First-principles data

Q: What does scalar-relativistic LDA give for a neutral Na atom interacting with a neutral Sc atom in vacuum (lowest potential curve found, separated-atom asymptote set to zero) (remark: not checked against measurements)?
A: The V(r = 0.125 Å) is 11438.9 eV, the V(r = 0.15 Å) is 8337.0 eV, the V(r = 0.2 Å) is 4798.0 eV, the V(r = 0.25 Å) is 2997.3 eV, the V(r = 0.3 Å) is 2012.4 eV and the V(r = 0.35 Å) is 1434.2 eV.

Task: estimate the PBEsol on HSE06 geometries result for the rhenium interstitial (Re_i) in diamond cubic Si (charge -1, spin 1, about Td symmetry, nucleus: Si with 4 Si at 2.31 to 2.39 Å and 1 Re at 2.46 Å, 2.46 Å from the atom with the most spin, mean of 4 alike) (remark: sensitive to the k-mesh; the isotropic part lacks core polarization).
Answer: isotropic ²⁹Si hyperfine parameter A_iso -5.55 MHz and anisotropic ²⁹Si hyperfine constant b (A∥ = a + 2b) 3.57 MHz

Q: What does r2SCAN+rVV10 give for the band of the rock of CH3 bonded to O (6 modes per cell) at the reacting site after the step O-H* + Hf(OMe)4 → O-Hf(OMe)3* + MeOH on hydroxylated monoclinic HfO2(-111), with 2.3 terminal OH and 2.3 bridging OH per nm² (1.3 nm² cell) (remark: not checked against measurements; the product may have lower forms)?
A: The infrared intensity I⊥ (per cell, field perpendicular to the surface plane) is 77 km/mol.

Q: What does optB88-vdW//rev-vdW-DF2 give for the reaction BH2N(C(CH3)(NCH3))(CH3)* → Me-amd* + BH2* on Ni(111) (Me-amd: N,N'-dimethylacetamidinate) (remark: the same calculation in rev-vdW-DF2 missed its lab check)?
A: The activation energy from the adsorbed reactant is 0.84 eV and the apparent activation energy relative to the gas-phase reactant is -1.47 eV.